At the LDA level, In$_4$Pb$_3$GeTe$_4$ (space group No. 8) (remark: doubtful: it includes the strain energy of another functional's geometry) shows a ΔH$_{mix}$ relative to InGeTe (R$\bar{3}$m) and InPbTe (R$\bar{3}$m) of 2.641 meV/atom.